According to DFT-PBE, the TiN (B1) phase at N richness 0.5 has an average WF of 2.89 eV, a spread of work function values of 0 meV and a mean surface stress ⟨f⟩ of 3.98 N/m.

At the DFT-PBE level, the ScRh (B2) phase at Rh richness 1 shows an average WF of 3.80 eV.

At the DFT-PBE level, VOs (B2) at Os richness 1 shows an average WF of 4.40 eV.

According to VASP (PBEsol), the ZrN (B1) phase at N richness 0.33 has an average WF of 2.43 eV and a spread of work function values of 0 meV.

According to our DFT code (PBE, five facets), the AuCu (B2) phase at Cu richness 0 has an average WF of 5.07 eV, a spread of work function values of 86 meV and a mean surface stress ⟨f⟩ of -0.714 N/m.

According to DFT-PBE, L1_2-ordered Al3Sc with Sc richness of 0.8 has an average WF of 4.02 eV and a mean surface stress ⟨f⟩ of 1.30 N/m.

At the DFT-PBE level, the RhAl (B2) phase at Al richness 0.8 shows an average WF of 4.36 eV and a spread of work function values of 299 meV.